Simulation summary

PbCd2SSe2 (P3m1)
functional: MACE-MPA-0 (machine-learned potential)
enthalpy of formation: -0.51 eV per atom

aluminum tantalate (C2/m)
functional: DFT-r2SCAN
mean Al-site bond distance (CN = 6): 1.914 angstrom

zinc indium telluride (R3m)
functional: r2SCAN+D3(BJ)
volumetric mass density: 5.848 g/cc
⟨d_NN⟩: 2.755 angstrom
unit-cell parameter a: 4.335 angstrom
c: 42.15 angstrom
average distance from the Te site to the atoms in its nearest-neighbour shell: 2.836 angstrom
measured: ZnIn2Te4 (defect chalcopyrite, I-4): density 5.83 g/cm³

NaLi2KI4 (I-42m)
functional: DFT-r2SCAN
remark: doubtful
hole effective mass m_h* harmonically averaged over directions: 1.937 m_e

Cs3Au2I (P4/mmm)
functional: DFT-PBEsol
static dielectric constant: 8.8

TiRh2Zn (P4/mmm)
functional: DFT-r2SCAN
unit-cell parameter a: 3.072 angstrom
c: 5.908 angstrom
volumetric mass density: 9.502 g/cc
⟨d_NN⟩: 2.624 angstrom

Ag2AlInSeS3 (P1)
functional: DFT-r2SCAN
enthalpy of formation: -0.73 eV per atom

Zr2Co2Ag (Immm)
functional: AM05
mean density of states in a window of roughly ±0.2 eV centred on E_F: 0.915 states/eV per atom
electron spin polarization in an energy window around E_F: -3.75 %
largest atomic spin magnetic moment: 0.266 μB

Cs2K2BeBi2 (R-3m)
functional: RS-DDH
calculated direct gap E_g,dir: 1.364 eV

Nb4W3Mo2 (P-3m1)
functional: LAK
mean density of states in a window of roughly ±0.2 eV centred on E_F: 0.526 states/eV per atom

K3NaCu2As2 (Pm)
functional: DFT-PBEsol
bulk modulus K: 24 GPa

Ag2GaTlO4 (P-3m1)
functional: DFT-PBEsol
volume per atom: 13.8 Å³/atom

FeNi4 (I4/m)
functional: DFT (LDA)
enthalpy of formation: -0.04 eV per atom

CaPd2Sn (R-3m), +4.5% uniaxial strain along [1-100], other dimensions held
functional: DFT-HSE06
remark: without LO-TO splitting
maximum zone-center phonon frequency (no LO-TO splitting): 212 1/cm

BiSb3S4Se2 (Cm)
functional: DD-RSH-CAM
calculated band gap: 0.72 eV

Ta4Zr2C3 (P31m)
functional: DFT-HSE06
calculated band gap: 0.00 eV

CoNi3 (R-3m), +2.4% isotropic strain within the (0001) plane
functional: MACE-MPA-0 (machine-learned potential)
remark: without LO-TO splitting
maximum zone-center phonon frequency (no LO-TO splitting): 266 1/cm

NbPt2Al (P4/mmm)
functional: DFT-r2SCAN
volume per atom: 15.2 Å³/atom

VRuCo2 (P4/mmm)
functional: MACE-MPA-0 (machine-learned potential)
VRH shear modulus G: 122.4 GPa
Hill-averaged Young's modulus: 314.9 GPa
elastic stiffness constant C11: 341.6 GPa
elastic stiffness constant C12: 197.2 GPa
elastic stiffness constant C13: 189.8 GPa
elastic stiffness constant C33: 372.7 GPa

YZn3As3 (P63/mmc)
functional: DFT-PBEsol
enthalpy of formation: -0.52 eV per atom

CdAlBiTe (R3m)
functional: DFT (LDA)
volume per atom: 31.9 Å³/atom

MgZnGe2P4 (I-4)
functional: DFT-PBEsol
electron band mass: 0.21 m_e

Ti2MoSi (P42/mmc)
functional: DFT-PBEsol
remark: doubtful
room-temperature resistivity: 81.4 μΩ cm

Ag2PbSeTe2 (Cmc21)
functional: r2SCAN+D3(BJ)
mean density of states in a window of roughly ±0.4 eV centred on E_F: 0.505 states/eV per atom

Hf4Ir4Bi3Sb (P-43m)
functional: DFT-PBEsol
VRH shear modulus G: 62.97 GPa
Hill-averaged Young's modulus: 166.3 GPa
highest zone-center phonon frequency of the computed cell: 186.5 1/cm
alloy formation enthalpy from the F-43m parent compounds HfIrSb and HfIrBi: 2.346 meV/atom
isotropic Poisson ratio (VRH): 0.320
speed of sound (longitudinal, polycrystalline): 4.064 km/s

MgMn2O8 (P-3m1)
functional: optB88-vdW
hole effective mass m_h* harmonically averaged over directions: 2.570 m_e

Hg6S2Te3Se (P1)
functional: optB86b-vdW
remark: doubtful: it includes the strain energy of another functional's geometry
enthalpy of formation: -0.11 eV per atom

Sb2Se2Te (R-3m)
functional: r2SCAN+D3(BJ)
remark: without LO-TO splitting
maximum zone-center phonon frequency (no LO-TO splitting): 197 1/cm

Sn2GeSi (P3m1)
functional: r2SCAN+SOC
mean density of states in a window of roughly ±0.2 eV centred on E_F: 0.141 states/eV per atom

PtCu2Ga (P4/mmm)
functional: DFT-PBEsol
enthalpy of formation: -0.33 eV per atom

Ti3PtB4 (Pmmm), fixed V3PtB4 cell
functional: DFT-r2SCAN
⟨d_NN⟩: 2.002 angstrom
average distance from the Ti site to the atoms in its nearest-neighbour shell: 2.290 angstrom

TaNbO2Br4I2 (Cm), +0.8% uniaxial strain along [001]
functional: rVV10
volume per atom: 28.1 Å³/atom